First-principles data

SrMgOTe [Cmcm, no. 63] by PBE => hole mass (harmonic mean over directions) 0.517 m_e
Ba2PbSnO6 [Fm-3m, no. 225] by r2SCAN (remark: without LO-TO splitting) => highest zone-center phonon 713 cm-1